DFT results

r2SCAN+rVV10 predicts that a neutral Ag vacancy in AgSbTe2 [R-3m] (Ag-rich) has a formation energy of -0.11 eV.